DFT results

amorphous SiO2 with 4.1 OH per nm², reaction O-H* + O-P(NMe2)2* → (O)2P(NMe2)* + HNMe2 (later ligand exchange; following O-H* + P(NMe2)3 → O-P(NMe2)2* + HNMe2; the grafted P is bonded to one O of the surface), 1.45 nm² cell
functional: HSE06-D3(BJ)//r2SCAN+rVV10
remark: one patch of a glass that a learned potential made
lowest unoccupied level of the slab (after the step, with any gaseous product gone, relative to vacuum): -1.33 eV

Ge(110):H (1 H per top Ge), etch step (*Ge)(*GeH)2Ge• + COF2(g) → (*Ge)(*GeH)2GeF + COF(g) (the dangling bond taking F from COF2), A_cell = 1.36 nm²
functional: HSE06-D3(BJ)//r2SCAN+rVV10
remark: its k-points omit Γ, so the gap may be too wide
lowest unoccupied level of the slab (after the step, with any gaseous product gone, relative to vacuum): -2.88 eV

β-Si₃N₄(0001) with NH₂ at 6.0 × 10¹⁴ cm⁻² and NH at 6.0 × 10¹⁴ cm⁻², reaction N-H* + Si(OMe)4 → N-Si(OMe)3* + MeOH (first ligand exchange), A_cell = 1.50 nm²
functional: HSE06-D3(BJ)//r2SCAN+rVV10
lowest unoccupied level of the slab (after the step, with any gaseous product gone, relative to vacuum): -0.79 eV

hydroxylated m-HfO₂(001) slab carrying 7.6 bridging OH groups per square nanometre, reaction O-Zr(C5H5)(NMe2)2* + H2O → O-Zr(C5H5)(NMe2)(OH)* + HNMe2 (co-reactant's ligand exchange; following O-H* + ZrCp(NMe2)3 → O-Zr(C5H5)(NMe2)2* + HNMe2; the grafted Zr is bonded to two O and one OH of the surface), A_cell = 1.06 nm²
functional: r2SCAN+rVV10
lowest unoccupied level of the slab (after the step, with any gaseous product gone, relative to vacuum): -2.20 eV
change in the cell's outward dipole (after the step, with any gaseous product gone, from the surface before the step): -0.34 e Å